Task: estimate the DFT-HSE06 result for the Sn(V) defect in NbO5V (space group Pnma, No. 62) (1 out of 4) (remark: doubtful).
Answer: M_tot per cell 0.000 μB and highest spin magnetic moment among all atomic sites 0.203 μB

Task: estimate the DFT-PBEsol result for PtSi2Ti(100) (space group Pmn2_1, No. 31) (8.0 Å thick layer).
Answer: E_surf 1.30 J m⁻²

Task: estimate the DFT-PBEsol result for a neutral Au vacancy in AuCuSn2 (space group P-6m2) (32-atom cell) (remark: doubtful).
Answer: density of states within about 0.4 eV of the Fermi energy 0.353 states/eV per atom

Q: What does DFT-PBE give for Ta substituting for Zr in ZrTi2N3 (space group P-3m1) (1 in 4)?
A: The substitution energy E_sub is 1.41 eV.

Q: What does DFT-r2SCAN give for LaRu2Si2 (space group I4/mmm, No. 139)?
A: The density of states within about 0.4 eV of the Fermi energy is 0.441 states/eV per atom.

Task: estimate the vdW-DF-C09 result for W5Mo2 (space group C2/m) (remark: doubtful: it includes the strain energy of another functional's geometry).
Answer: ΔEf 0.00 eV atom⁻¹

Q: What does PBE+rVV10L give for the neutral V(Cl) defect in monoclinic ClKO3 (40-atom simulation cell)?
A: The M_tot per cell is 1.002 μB and the highest spin magnetic moment among all atomic sites is 0.340 μB.

Q: What does DFT-r2SCAN give for the N(O) defect in cubic O3W (doped with 16.7% nitrogen)?
A: The lattice constant a is 3.836 Å, the mean dopant-site bond length (CN = 2) is 1.953 Å and the change in cell volume per atom is 2.253 %.